Simulation summary

crystal & space group & method & calculated bandgap [eV] \\
\hline
In$_3$GaAlN$_5$ & R3m & r2SCAN & 0.56 \\